formula & space group & case & theory & result & measured \\
\hline
ZnInSiN₃ & Cc & +1.2% biaxial strain in the (001) plane & DFT (r2SCAN) & hole eff. mass (directional harmonic avg.) 0.819 m₀; strain energy per atom 3.683 meV/atom; ⟨σ_∥⟩ (tension positive) 4.231 GPa & - \\
zinc-blende ZnTe & - & +1.2% biaxial strain in the (001) plane & PBE0 & theoretical lowest direct bandgap 2.413 eV & unstrained ZnTe (sphalerite, F-43m): band gap 2.2 eV \\